Calculated properties

Ga5PAs4 [#119], (001) biaxial strain, ε = +0.8% | r2SCAN meta-GGA (remark: without LO-TO splitting) | highest-frequency Γ mode without LO–TO splitting 353 cm-1